crystal, symmetry, theory, surface energy [J/m²]
MnFeSi2(010) slab, #4, r²SCAN, 1.88